Calculations on the initial uptake of tetrakis(dimethylamido)hafnium after the inhibitor trimethoxy(propyl)silane (100 Pa; a layer with a one-molecule gap in each cell wherever it stays) on bare C54-TiSi2(001) vs. a-HfO2 (6.7 OH/nm²) (10 Pa precursor partial pressure) with transition-state theory on r2SCAN+rVV10 (no better than guessing on published processes) (remark: this method missed its lab check on sticking probabilities; first steps on ideal surfaces, not a film's selectivity; one patch of a glass that a learned potential made; the limits are for a further step that takes 1 s or no time; the slab has a lower form; this approach missed its lab check on selectivity; uptake on TiSi2(001) is rough) yield a lower end of the estimated range of log10 of the TiSi2(001) versus HfO2 uptake-rate ratio at 150 °C of 4.1 and a log10 of the TiSi2(001)/HfO2 uptake rate ratio, upper limit, at 150 °C of 11.6.